Relaxed structures from a DFT study of the aqueous cleavage of the Al-O bond of Al(OH)F(H2O)-OAl(OH)2(H2O) (a cluster model of Al2O3) by H3PO4; 3 further explicit waters

They can include metastable forms and fragments. Learned potentials proposed many of the starting structures.

An intermediate (2 Al, 1 F, 16 H, 13 O and 1 P atoms, singlet), relaxed in B3LYP-D4 in a continuum of water:
33
pbc="F F F"
O 1.341 1.893 1.269
Al 1.934 0.232 1.541
O 0.808 -0.72 2.531
O 3.536 0.108 2.203
O 1.772 -0.46 -0.108
Al 0.393 -0.212 -1.415
O -0.975 0.052 -2.755
O 0.76 1.741 -1.363
F 1.533 -0.444 -2.73
O -1.269 2.133 1.189
P -1.819 0.678 0.868
O -1.736 -0.148 2.219
O -3.243 0.78 0.437
O -0.855 0.016 -0.104
O -0.015 -2.124 -1.349
O 0.099 -2.998 1.134
O -3.394 0.906 -2.248
H 1.788 2.625 1.716
H 1.036 -0.86 3.461
H -1.907 0.394 -2.568
H 4.227 0.692 1.864
H -0.708 0.354 -3.636
H 1.46 2.03 -1.971
H 1.052 2.009 -0.449
H 2.56 -0.883 -0.479
H -4.053 0.27 -2.566
H -0.771 -3.263 1.469
H 0.558 -2.686 -1.894
H 0.01 -2.502 -0.413
H -3.436 0.857 -1.256
H 0.357 -2.214 1.681
H -0.779 -0.397 2.435
H -0.264 2.139 1.29

The products' complex (2 Al, 1 F, 16 H, 13 O and 1 P atoms, singlet), relaxed in B3LYP-D4 in a continuum of water:
33
pbc="F F F"
O -4.569 0.487 1.165
Al -2.949 -0.001 0.722
O -1.89 -0.439 2.073
O -2.171 1.428 -0.027
O -2.931 -1.37 -0.418
Al 1.528 0.634 0.719
O 3.247 -1.953 -1.571
O 0.62 -0.076 2.257
F 2.597 1.607 1.698
O -0.828 0.787 -2.201
P 0.039 -0.485 -1.819
O 1.203 -0.585 -2.755
O -0.902 -1.74 -1.94
O 0.429 -0.358 -0.344
O 2.444 1.325 -0.924
O 2.792 -0.851 0.767
O 0.278 2.124 0.6
H -5.186 -0.186 1.481
H -2.11 -1.246 2.559
H 3.074 -2.906 -1.598
H -0.399 -0.215 2.186
H 2.517 -1.537 -2.095
H -2.735 2.205 -0.152
H 0.794 0.373 3.098
H 3.386 1.542 -0.842
H 0.31 2.77 1.321
H -3.724 -1.473 -0.965
H -0.692 1.901 0.429
H 2.346 0.778 -1.732
H 3.644 -0.66 1.188
H -1.736 -1.652 -1.334
H 2.991 -1.317 -0.107
H -1.419 1.09 -1.44

The reactants' complex (2 Al, 1 F, 16 H, 13 O and 1 P atoms, singlet), relaxed in B3LYP-D4 in a continuum of water:
33
pbc="F F F"
O 0.946 -2.99 0.894
Al 0.541 -1.417 1.58
O 1.972 -0.582 2.198
O -0.871 -1.253 2.61
O 0.122 -0.499 0.097
Al 1.202 -0.045 -1.362
O 2.603 0.45 -0.085
O 0.485 1.74 -1.348
F 2.323 0.34 -2.648
O -3.266 2.735 1.333
P -2.005 1.763 1.138
O -1.734 1.221 2.606
O -0.889 2.647 0.653
O -2.345 0.591 0.245
O -2.503 0.643 -2.409
O 1.774 -1.925 -1.392
O -0.192 -0.534 -2.622
H 1.512 -3.599 1.387
H 2.512 0.091 0.859
H -0.859 -1.646 3.493
H 2.695 -2.109 -1.633
H 3.515 0.298 -0.376
H -0.035 2.107 -0.554
H -1.09 -0.064 -2.574
H -4.06 2.291 1.679
H -1.417 0.256 2.645
H -0.819 -0.185 0.053
H -2.515 0.72 -1.416
H -2.471 1.554 -2.739
H 1.553 -2.475 -0.577
H 1.043 2.451 -1.697
H 2.648 -1.091 2.667
H -0.375 -1.483 -2.704
